{"compound": "Al3Sc", "space_group": "Pm-3m", "system": "free-standing 0.71 nm thick (111) film, 3 atomic layers, with 3.5 Cl atoms/nm² adsorbed in an ordered layer on the top face, 300 K, current along [10-1]", "method": "RPBE on rescaled r2SCAN geometries", "remark": "not checked against measurements; for the clean film: very sensitive to the Fermi level", "G_bal/G_bal,clean along the same crystal direction": 0.965}